Simulation summary

According to HSE, Ba2MnO6Sn in #225 (remark: not the ground state) has a calculated band gap of 1.30 eV.

According to WC, Ge2Ni6Si in #189 (remark: doubtful: it includes the strain energy of another functional's geometry) has an E_f of -0.44 eV/atom.